Simulation summary

CsCo2As2 (P-3m1) / r2SCAN+DMFT at 600 K with no U on the anions and a fixed double counting / daylight transmittance of a metal's 10 nm film by DMFT 49 % / paramagnet's gap in DMFT's optics 0.0 eV / weight of the conductivity under 0.5 eV by DMFT, as a share of the bands' 83 % / absorption coefficient at 5000 nm by DMFT 25.7 per μm / reflectance at 5000 nm by DMFT 79 % / solar absorptance of a flat surface by DMFT 54 %
Li2Ba3Fe4As6 (Immm) / r2SCAN+DMFT at 600 K with no U on the anions and a fixed double counting (remark: as a metal, which may be false) / daylight transmittance of a metal's 10 nm film by DMFT 49 % / paramagnet's gap in DMFT's optics 0.0 eV / weight of the conductivity under 0.5 eV by DMFT, as a share of the bands' 79 % / absorption coefficient at 5000 nm by DMFT 18.6 per μm / reflectance at 5000 nm by DMFT 76 % / solar absorptance of a flat surface by DMFT 58 %
Lu3Fe2Si3 (Cmcm) / r2SCAN+DMFT at 600 K with a fixed double counting / daylight transmittance of a metal's 10 nm film by DMFT 29 % / paramagnet's gap in DMFT's optics 0.0 eV / weight of the conductivity under 0.5 eV by DMFT, as a share of the bands' 104 % / absorption coefficient at 5000 nm by DMFT 15.1 per μm / reflectance at 5000 nm by DMFT 71 % / solar absorptance of a flat surface by DMFT 48 %
Hf2Co2SnSb (P321) / r2SCAN+DMFT at 600 K with no U on the anions and a fixed double counting / daylight transmittance of a metal's 10 nm film by DMFT 22 % / paramagnet's gap in DMFT's optics 0.0 eV / weight of the conductivity under 0.5 eV by DMFT, as a share of the bands' 104 % / absorption coefficient at 5000 nm by DMFT 9.4 per μm / reflectance at 5000 nm by DMFT 61 % / solar absorptance of a flat surface by DMFT 47 %